Calculated properties

crystal & case & method & remark & result \\
\hline
second transition state in the aqueous cleavage of the Ge-H bond of Ge(SiH3)3-H (a cluster model of SiGe) by OH⁻ with N(CH3)4⁺ & 3 further explicit waters, etchant at 1 mol/L, its parts already together, direct path with no adduct; at this point: H transfer & B3LYP-D4/C-PCM & - & Ge–H distance to the leaving group 3.350 Å; absolute value of the imaginary frequency 786 1/cm \\
gas-phase oxidative addition Ru(dmbd)(CO)2 + GeH4 → RuH(GeH3)(dmbd)(CO)2 & dmbd: 2,3-dimethylbutadiene & ωB97X-D3(BJ) & the bond is only partly broken in the product & r(Ge···H) in the product (cleaved bond) 2.03 Å; BO_Mayer(Ge–H) of the broken bond in the product 0.24; length of the newly formed Ru–Ge bond in the product 2.48 Å; Mayer bond order of the product's new ruthenium–germanium bond 0.73; length of the newly formed Ru–H bond in the product 1.63 Å; Mayer bond order of the product's new ruthenium–hydrogen bond 0.64 \\
an intermediate of the gas-phase oxidative addition Rh(EtCp) + GeH4 → RhH(EtCp)(GeH3) & triplet, with both the old and the new bonds & ωB97X-D3(BJ) & - & distance between the Ge and H atoms whose bond is broken in the reaction 1.87 Å; Ge-H Mayer bond order (bond broken by the reaction) 0.37; Rh-Ge internuclear distance for the bond formed in going from reactants to products 2.43 Å; MBO(Rh–Ge) for the bond formed during the reaction 0.74; Rh-H internuclear distance for the bond formed in going from reactants to products 1.62 Å; MBO(Rh–H) for the bond formed during the reaction 0.61 \\